Calculated properties

formula; space group; system; method; calculated smallest direct gap [eV]
HfSiC2; R3m; ε_[1-100] = +1%, uniaxial; HSE06@PBE; 2.123
GeSi3O8; C2/m; +0.75% biaxial strain in the (010) plane; r2SCAN+D3(BJ); 4.255